At the r2SCAN level, Zr₈Pt₃Ag (P4/mmm, No. 123) shows a formation energy from the elements of -0.60 eV per atom.
At the r2SCAN level, Mn₂NiPtN (P4/mmm, No. 123) shows a formation energy from the elements of -0.55 eV per atom.
According to r2SCAN+rVV10, TlAg₂ICl₂ (P2₁/m, No. 11) has a formation energy from the elements of -0.70 eV per atom.
At the r2SCAN+rVV10 level, Rb₂CaCl₃F (Immm, No. 71) shows a formation energy from the elements of -2.81 eV per atom.